First-principles data

PET-OMAD-S+D3(BJ) (machine-learned potential) gives a nanosheet of BiGaTa2Se8 (P2) (1 layer) a formation energy per atom of -0.31 eV per atom.
PBE gives a nanosheet of Sc3Sb5Te12 a formation energy per atom of -0.52 eV per atom.
LDA gives Ag12Sn3Sb (Pmm2) a formation energy per atom of 0.00 eV per atom.
PBE predicts that BaPbS2 (P2_1/c) has a formation energy per atom of -1.34 eV per atom.
PET-OMAD-S (machine-learned potential) gives Ge4Si (C2/m) a formation energy per atom of 0.01 eV per atom.
PBEsol gives Cd4Zn4Se3Te5 (Pm) a formation energy per atom of -0.45 eV per atom.
revPBE gives BaAu2PbO4 (C2/m) (remark: doubtful: it includes the strain energy of another functional's geometry) a formation energy per atom of -0.96 eV per atom.
PET-OMat-S (machine-learned potential) predicts that GaHg (P2_13) has a formation energy per atom of 0.09 eV per atom.
LDA predicts that Zn2SnGeO6 (C2/m) has a formation energy per atom of -1.84 eV per atom.
revPBE predicts that HfZrNb2O8 (Pm) (remark: doubtful: it includes the strain energy of another functional's geometry) has a formation energy per atom of -2.69 eV per atom.
MACE-MPA-0 (machine-learned potential) predicts that Ni2TlSe2 (I4/mmm) has a formation energy per atom of -0.27 eV per atom.
PBE predicts that ordered Ga0.5Al0.5As (P3m1) (remark: doubtful: it includes the strain energy of another functional's geometry) has a formation energy per atom of -0.40 eV per atom.
PET-MAD-S 1.6 (machine-learned potential) gives ordered Mg0.75Zn0.25Te (P6_3mc) a formation energy per atom of -0.95 eV per atom.
SevenNet-l3i5+D3(BJ) (machine-learned potential) gives Ba3Sr2Ta2Nb2O15 (P3m1) a formation energy per atom of -3.00 eV per atom.
PET-MAD-S 1.6 (machine-learned potential) predicts that Hf4CN3 (R-3m) has a formation energy per atom of -1.75 eV per atom.
PBE+D3(BJ) gives alpha-Ga2O3 (R-3c) (remark: doubtful: it includes the strain energy of another functional's geometry) a formation energy per atom of -1.85 eV per atom. Experimentally, Ga2O3 (monoclinic, C2/m) has a formation enthalpy of -1089.1 kJ/mol (298 K).
LDA gives a nanosheet of NbSnS4 (P2/m) (1 layer) (remark: doubtful: it includes the strain energy of another functional's geometry) a formation energy per atom of -0.70 eV per atom.
SevenNet-0 (machine-learned potential) predicts that SnSiO4 (Fmmm) has a formation energy per atom of -2.00 eV per atom.
SevenNet-0 (machine-learned potential) predicts that Re2N (P6_3/mmc) has a formation energy per atom of 0.00 eV per atom. Experiment gives Re2N (phase not stated) a formation enthalpy of 1 kcal/mol (298 K).
r²SCAN predicts that Pb2PF (R-3m) (remark: doubtful: it includes the strain energy of another functional's geometry) has a formation energy per atom of -0.95 eV per atom.
PBE+D3(BJ) predicts that a nanosheet of ZrTiSe2Te2 (Pm) (1 layer) has a formation energy per atom of -0.87 eV per atom.
PBEsol gives AlIn2GaAs4 (P-42m) a formation energy per atom of -0.27 eV per atom.
SevenNet-0+D3(BJ) (machine-learned potential) gives Si3GeN4O2 (P1) a formation energy per atom of -1.48 eV per atom.
PBEsol predicts that Al3In2P3Sb2 (Cm) has a formation energy per atom of -0.23 eV per atom.